Simulation summary

compound  symmetry  functional  lattice constant a [Å]  lattice constant c [Å]
Zr2Pd9Ga  No. 123  r²SCAN  3.975  11.82